Q: What does GGA-PBEsol give for MAX-phase V2GaC (ε_[1-100] = +1%, uniaxial)?
A: The near-Fermi-level density of states (DOS, window half-width ≈ 0.2 eV) is 0.560 states/eV per atom, the E_strained − E_unstrained is 1.065 meV atom⁻¹ and the uniaxial normal stress (compression negative) is 3.009 GPa.

Task: estimate the SCAN result for tetragonal IrRhSn4 (P4/mmm, No. 123).
Answer: near-Fermi-level density of states (DOS, window half-width ≈ 0.2 eV) 0.362 states/eV per atom

Task: estimate the r²SCAN+SOC result for cubic Ba2LaCoO6 (Fm-3m, No. 225) ((001)-plane biaxial strain: -1%).
Answer: near-Fermi-level density of states (DOS, window half-width ≈ 0.2 eV) 0.524 states/eV per atom, largest atomic spin magnetic moment 1.474 μ_B and maximum absolute local orbital moment 0.085 μ_B

Q: What does optPBE-vdW give for tetragonal V6Ga2C (I4/mmm, No. 139)?
A: The near-Fermi-level density of states (DOS, window half-width ≈ 0.2 eV) is 0.878 states/eV per atom.

Q: What does PBEsol+SOC give for rhombohedral La2GaTe (R-3m, No. 166)?
A: The near-Fermi-level density of states (DOS, window half-width ≈ 0.2 eV) is 0.718 states/eV per atom.

Q: What does DFT-LDA give for tetragonal Mg2HfPb (P4/mmm, No. 123)?
A: The near-Fermi-level density of states (DOS, window half-width ≈ 0.2 eV) is 0.468 states/eV per atom and the avg. Fermi velocity vF is 5.873 10⁵ m/s.

Task: estimate the DFT-LDA result for CsCl-type CoGa.
Answer: near-Fermi-level density of states (DOS, window half-width ≈ 0.2 eV) 0.702 states/eV per atom and avg. Fermi velocity vF 2.716 10⁵ m/s

Q: What does HSE give for tetragonal Hf8Si (I4/mmm, No. 139)?
A: The near-Fermi-level density of states (DOS, window half-width ≈ 0.2 eV) is 0.720 states/eV per atom.

Task: estimate the TM result for rhombohedral TaW2N3 (R32, No. 155) (at the lattice parameters of TaV2N3).
Answer: near-Fermi-level density of states (DOS, window half-width ≈ 0.2 eV) 0.395 states/eV per atom

Task: estimate the GGA-PBEsol result for face-centered cubic titanium.
Answer: near-Fermi-level density of states (DOS, window half-width ≈ 0.2 eV) 1.639 states/eV per atom, avg. Fermi velocity vF 3.584 10⁵ m/s, Hill-averaged shear modulus GH 38.31 GPa, Hill-averaged Young's modulus 103.4 GPa, single-crystal elastic constant C11 140.8 GPa and single-crystal elastic constant C12 102.0 GPa
Experiment gives Ti (hcp) a Young's modulus of 116 GPa (average). Experiment gives Ti (hexagonal, P63/mmc) a shear modulus of 44 GPa.

Q: What does r²SCAN+rVV10 give for tetragonal TiPdAu (I4mm, No. 107) (ε_[110] = -2%, uniaxial)?
A: The near-Fermi-level density of states (DOS, window half-width ≈ 0.2 eV) is 0.453 states/eV per atom and the avg. Fermi velocity vF is 4.148 10⁵ m/s.

Q: What does HSE give for cubic La6In2N (Fm-3m, No. 225)?
A: The near-Fermi-level density of states (DOS, window half-width ≈ 0.2 eV) is 0.605 states/eV per atom.

Q: What does PBEsol+SOC give for tetragonal CoNi3 (P4/nmm, No. 129)?
A: The near-Fermi-level density of states (DOS, window half-width ≈ 0.2 eV) is 1.386 states/eV per atom, the largest atomic spin magnetic moment is 1.624 μ_B and the maximum absolute local orbital moment is 0.072 μ_B.
Measurements on CoNi3 (Fm-3m) find an ordered moment of 1.9 μB (for Co, neutron diffraction).

Q: What does r²SCAN-L give for orthorhombic Hf3AlC (Cmcm, No. 63)?
A: The near-Fermi-level density of states (DOS, window half-width ≈ 0.2 eV) is 0.515 states/eV per atom.

Q: What does SCAN give for rhombohedral AuMnO2 (R-3m, No. 166)?
A: The near-Fermi-level density of states (DOS, window half-width ≈ 0.2 eV) is 0.428 states/eV per atom, the avg. Fermi velocity vF is 2.511 10⁵ m/s, the spin polarisation near the Fermi level is 99.99 % and the largest atomic spin magnetic moment is 3.889 μ_B.

Task: estimate the HSE result for tetragonal Ta8In (I4/mmm, No. 139).
Answer: near-Fermi-level density of states (DOS, window half-width ≈ 0.2 eV) 0.774 states/eV per atom

Task: estimate the MS-B86bl result for D03-ordered triiron aluminide (ε_[110] = -0.75%, uniaxial) (remark: doubtful: the cells may differ in a second way, such as a distortion that only some of them made, so their differences needn't come from the stated change).
Answer: near-Fermi-level density of states (DOS, window half-width ≈ 0.2 eV) 0.582 states/eV per atom, avg. Fermi velocity vF 3.707 10⁵ m/s, spin polarisation near the Fermi level -25.67 %, largest atomic spin magnetic moment 2.458 μ_B, E_strained − E_unstrained -18.02 meV atom⁻¹ and uniaxial normal stress (compression negative) 4.743 GPa
When unstrained Fe3Al (ordered bcc, Fm-3m) is measured, the ordered moment is 2.14 μB (for Fe, Fe site with eight Fe neighbours).

Q: What does GGA-PBEsol give for rhombohedral V3Cr3Ge2 (R32, No. 155)?
A: The near-Fermi-level density of states (DOS, window half-width ≈ 0.2 eV) is 0.490 states/eV per atom.

Task: estimate the HSE result for SrFe2Se4 (I4/m) (+1.6% biaxial strain in the (001) plane).
Answer: near-Fermi-level density of states (DOS, window half-width ≈ 0.2 eV) 0.238 states/eV per atom, spin polarisation near the Fermi level 100 % and largest atomic spin magnetic moment 2.872 μ_B

Task: estimate the GGA-PBEsol result for L12 FePd3.
Answer: near-Fermi-level density of states (DOS, window half-width ≈ 0.2 eV) 0.969 states/eV per atom, avg. Fermi velocity vF 2.873 10⁵ m/s, spin polarisation near the Fermi level -51.09 % and largest atomic spin magnetic moment 3.248 μ_B
In the lab, it shows an ordered moment of 2.73 μB (AuCu3 type, for Fe, literature value, atomic order possibly incomplete).

Task: estimate the r²SCAN result for hexagonal HfTaAl (P63/mmc, No. 194).
Answer: near-Fermi-level density of states (DOS, window half-width ≈ 0.2 eV) 0.328 states/eV per atom, Hill-averaged shear modulus GH 82.62 GPa, Hill-averaged Young's modulus 209.7 GPa, single-crystal elastic constant C11 272.2 GPa, single-crystal elastic constant C12 119.0 GPa and single-crystal elastic constant C13 60.43 GPa

Task: estimate the OFR2 result for AgCu (P4/mmm) (-2.25% uniaxial strain along [110], other dimensions held).
Answer: near-Fermi-level density of states (DOS, window half-width ≈ 0.2 eV) 0.277 states/eV per atom, avg. Fermi velocity vF 10.17 10⁵ m/s, E_strained − E_unstrained 4.199 meV atom⁻¹ and uniaxial normal stress (compression negative) -3.994 GPa

Task: estimate the mBEEF result for hexagonal Hf2ScN (P63/mmc, No. 194) ((10-10)-plane biaxial strain: +3%).
Answer: near-Fermi-level density of states (DOS, window half-width ≈ 0.2 eV) 0.879 states/eV per atom

Task: estimate the SCAN+rVV10 result for tetragonal La2CuAu3Pb4 (P-4m2, No. 115) (remark: doubtful).
Answer: near-Fermi-level density of states (DOS, window half-width ≈ 0.2 eV) 0.350 states/eV per atom